r²SCAN run on ScCu2O4 (space group I41/a), (211) surface, O-terminated, with ScO beneath, from the bulk band edges finished: electron affinity = 5.00 eV